First-principles data

ZnCd4S3Te2 (space group P1) was studied in PBEsol+D3(BJ) (remark: doubtful: it includes the strain energy of another functional's geometry), where its energy of mixing from Zn5S3Te2 and Cd5S3Te2 in the C2 structure equals 1.856 meV/atom.

Within PBEsol+D3(BJ), ordered Zn$_{0.8}$Cd$_{0.2}$S$_{0.6}$Te$_{0.4}$ (space group No. 1) (remark: doubtful: it includes the strain energy of another functional's geometry) is found to have an energy of mixing from Zn5S3Te2 and Cd5S3Te2 in the C2 structure of 4.941 meV/atom.